Calculated properties

With DFT-PBEsol, we obtain for a neutral Zn vacancy (site 2 of 3) in Ba2Au3Zn4Al (space group P-4m2) (40-atom cell) a near-Fermi-level density of states (DOS, window half-width ≈ 0.4 eV) of 0.503 states/eV per atom. Calculations on neutral Al on the Bi site in Bi2AlZr3Hf3 (space group P-62m) (27-atom supercell) with HSE12s yield a near-Fermi-level density of states (DOS, window half-width ≈ 0.4 eV) of 0.455 states/eV per atom. With HISS, we obtain for Ga6Ti10C (space group P-31m) a near-Fermi-level density of states (DOS, window half-width ≈ 0.4 eV) of 0.561 states/eV per atom. With r²SCAN+D3(BJ), we obtain for P replacing S (next to 2 Mo and 1 V) in MoTiV2S8 (space group Pmm2) (6.25% P-doped) a near-Fermi-level density of states (DOS, window half-width ≈ 0.4 eV) of 0.397 states/eV per atom, a spin polarization around the Fermi energy of 17.63 %, a total magnetization of the cell of 4.033 μB and a maximum site-projected spin moment of 0.945 μB.